{"formula": "Au1 Pd3 W2", "sg": "Pmm2", "case": "+2.4% uniaxial strain along [001], other dimensions held", "xc": "LDA", "density of states within about 0.2 eV of the Fermi level [states/eV per atom]": 0.561}
{"formula": "Al1 As3 Ni4", "sg": "P-6m2", "xc": "HSE06", "density of states within about 0.2 eV of the Fermi level [states/eV per atom]": 0.352}
{"formula": "Ni2 Pd1 Pt1 Si2", "sg": "P4mm", "case": "-1.6% uniaxial strain along [001]", "xc": "LAK", "density of states within about 0.2 eV of the Fermi level [states/eV per atom]": 0.154, "energy relative to the unstrained cell [meV/atom]": 2.345, "uniaxial stress, positive in tension [GPa]": -4.076}
{"formula": "Ca2PdAu", "sg": "Fm-3m", "xc": "r2SCAN", "density of states within about 0.2 eV of the Fermi level [states/eV per atom]": 0.462, "mean Fermi velocity [10⁵ m/s]": 7.037}
{"formula": "Pd", "sg": "R-3m", "xc": "SG4", "density of states within about 0.2 eV of the Fermi level [states/eV per atom]": 2.248, "mean Fermi velocity [10⁵ m/s]": 2.352, "Drude plasma energy (mean over directions) [eV]": 6.050, "Drude plasma energy (in the basal plane) [eV]": 6.564, "Drude plasma energy (along c) [eV]": 4.860, "resistivity times mean free path, ρλ (mean over directions) [10⁻¹⁶ Ω m²]": 4.634, "expt.": "Pd (Fm-3m): plasma energy = 5.67 eV (from infrared Drude fit, optical), plasma energy = 6.5 eV (crystalline, Drude fit)"}
{"formula": "As1 Ga3 In1 N3", "sg": "Cm", "xc": "r2SCAN+SOC", "density of states within about 0.2 eV of the Fermi level [states/eV per atom]": 0.049}
{"formula": "Au1 C2 In1 Ti4", "sg": "P-6m2", "xc": "r2SCAN", "remark": "doubtful: the average over energy may be far from the value at the Fermi level itself, and can even change the other way", "density of states within about 0.2 eV of the Fermi level [states/eV per atom]": 0.667}
{"formula": "Ca2 La1 Ni1 Sr1", "sg": "P4/mmm", "case": "-2.25% biaxial strain in the (100) plane", "xc": "PBEsol", "density of states within about 0.2 eV of the Fermi level [states/eV per atom]": 0.798, "energy relative to the unstrained cell [meV/atom]": 7.517, "mean in-plane stress, positive in tension [GPa]": -1.651}
{"formula": "Nb1 Rh1", "sg": "P4/mmm", "xc": "WC", "density of states within about 0.2 eV of the Fermi level [states/eV per atom]": 0.825, "mean Fermi velocity [10⁵ m/s]": 6.081}
{"formula": "P1 Ru2 Si1", "sg": "P4/mmm", "xc": "vdW-DF2", "density of states within about 0.2 eV of the Fermi level [states/eV per atom]": 0.525, "shear modulus (Hill average) [GPa]": 86.28, "Young's modulus (Hill average) [GPa]": 223.2, "elastic constant C11 [GPa]": 331.0, "elastic constant C12 [GPa]": 101.4, "elastic constant C13 [GPa]": 112.5}
{"formula": "Ni1 Si1 Sr1", "sg": "P4/nmm", "xc": "TPSS", "density of states within about 0.2 eV of the Fermi level [states/eV per atom]": 0.622}
{"formula": "Ga3 Ir2 Mg3 Rh1", "sg": "P-62m", "xc": "vdW-DF-cx", "density of states within about 0.2 eV of the Fermi level [states/eV per atom]": 0.378}